Computed values

compound & case & method & remark & result \\
\hline
bare nickel (111) facet & etch step XeF2(g) → F (on 3 Ni) + XeF (on 2 Ni) (XeF2 breaking its Xe-F bond), 0.83 nm^2 surface supercell & rev-vdW-DF2//r2SCAN+rVV10 & not checked against measurements & reaction energy ΔE_r from the isolated reactants to the product -1.99 eV \\
decomposition of MoOBr2* into MoBr2* and O* over the Mo/Si-terminated (110) facet of MoSi2 in its tetragonal phase & - & optB88-vdW//rev-vdW-DF2 & this method puts whole depositions too far uphill & energy of reaction with all species adsorbed separately 0.38 eV \\
SiHCl2–Cl bond-breaking step SiHCl3* → SiHCl2* + Cl* on Si-terminated t-WSi2(112) with 4.0 N(CH3)2 nm⁻² preadsorbed & cell cross-section 1.24 nm^2 & optB88-vdW//rev-vdW-DF2 & not checked against measurements & energy of reaction with all species adsorbed separately -0.71 eV \\
the reaction CH3OH* → CH2OH* + H* on Rh(111) precovered with 2.5 Me-amd per nm² & 1.57 nm² cell, Me-amd: N,N'-dimethylacetamidinate & rev-vdW-DF2 & not checked against measurements & energy of reaction with all species adsorbed separately -0.02 eV \\
dissociation of adsorbed SiH3Cl into SiH3* and Cl* on Si-terminated CoSi2(111) bearing 0.7 ⁱPr-DAD per nm² & 1.49 nm² cell, iPr-dad: 1,4-diisopropyl-1,4-diazabutadiene & optB88-vdW//rev-vdW-DF2 & not checked against measurements & energy of reaction with all species adsorbed separately -0.72 eV \\
conversion of surface-bound cyclo[CCH2CH2CHCHCH2CH2CH] to cyclo[CCCH2CH2CHCHCH2CH2] by O adatoms, with OH* as co-product, on Ir(100) & - & RPBE//rev-vdW-DF2 & not checked against measurements & energy of reaction with all species adsorbed separately -0.74 eV \\
OSG network (SiCOH) of composition Si32C16O48H32 whose bridging units are 25% CH2 & reaction Si-C + H2S → Si-SH + H-C of one molecule with one Si-C bond, single typical site: bond length 1.85 Å, Si under attack with 2 O and 2 C neighbors, departing C with 2 H and 2 Si neighbors and angles to the bond of 110°, 110° and 111° & r2SCAN+rVV10 & this method missed its lab check on reaction energies; the glass is a bond-switching model & ΔE_r with respect to the isolated gas molecule and the empty glass host (exothermic if < 0) 0.35 eV \\
reaction C2* → 2 C* on Al/Co-terminated CoAl(110) precovered with 6.6 AlCl per nm² & cell cross-section 0.91 nm^2 & rev-vdW-DF2 & not checked against measurements & energy of reaction with all species adsorbed separately -0.11 eV \\
CHCHC* dissociation into C2H2* and C* on the Al-terminated NiAl(100) surface & - & r2SCAN+rVV10//rev-vdW-DF2 & not checked against measurements & energy of reaction with all species adsorbed separately -0.87 eV \\
dissociation of adsorbed HCHO into adsorbed CH2 and O on Si/Ti-terminated C54 TiSi2(131) (a < b < c setting) & - & r2SCAN+rVV10//rev-vdW-DF2 & not checked against measurements & energy of reaction with all species adsorbed separately -1.74 eV \\
reaction TaCp(CO)3* → Ta(CO)3* + (Cp)* on N-terminated ε-TaN(10-11) & - & r2SCAN+rVV10//rev-vdW-DF2 & this method puts whole depositions too far uphill & energy of reaction with all species adsorbed separately -0.28 eV \\
hydroxylated rutile-SnO2(110) carrying 4.7 terminal OH nm⁻² and 4.7 bridging OH nm⁻² & reaction O-H* + SnMe(NMe2)3 → O-Sn(NMe2)3* + CH4 (first ligand exchange), periodic surface cell, 1.29 nm² & r2SCAN+rVV10 & not checked against measurements; other bonds change too; sensitive to the slab's thickness & net reaction energy including product desorption, from separated reactants to separated products -2.06 eV; energy of the adsorbed products relative to the separated reactants, before desorption -2.29 eV; desorption energy of the volatile product 0.23 eV \\
bare (010) face of alpha-phase MoO3 & ligand transfer O* + PF5 → O-PF4* + F*, which hands F to a top Mo atom (originally bonded to 6 O), 1.29 nm^2 surface supercell & RPBE//r2SCAN+rVV10 & not checked against measurements; the ligand ends on another atom; the slab may be too thin & reaction energy ΔE_r from the isolated reactants to the product 1.55 eV \\
hydroxylated monoclinic HfO2(-111) with 2.3 terminal and 2.3 bridging OH/nm² & reaction Cr(CO)6 → Cr(CO)5* + CO (neutral ligand's displacement), periodic surface cell, 1.31 nm² & HSE06-D3(BJ)//r2SCAN+rVV10 & not checked against measurements & net reaction energy including product desorption, from separated reactants to separated products 0.09 eV; energy of the adsorbed products relative to the separated reactants, before desorption -0.51 eV; desorption energy of the volatile product 0.60 eV \\
dissociation of Al(CH3CH(CH2)CH3)F* into AlF* and CH3CH(CH2)CH3* on Al/Ru-terminated RuAl(110) & - & optB88-vdW//rev-vdW-DF2 & this method puts whole depositions too far uphill & energy of reaction with all species adsorbed separately -0.29 eV \\
a-GeO2 & reaction Ge-O + HCl → Ge-Cl + H-O of one molecule with one Ge-O bond, for one representative 1.74 Å Ge–O bond, attacked Ge coordinated by 4 O, leaving O by 2 Ge, Ge–O–Ge angle 126° & r2SCAN+rVV10 & this method missed its lab check on reaction energies; a learned potential made the glass; the attacked bond doesn't fully break & ΔE_r with respect to the isolated gas molecule and the empty glass host (exothermic if < 0) 0.55 eV \\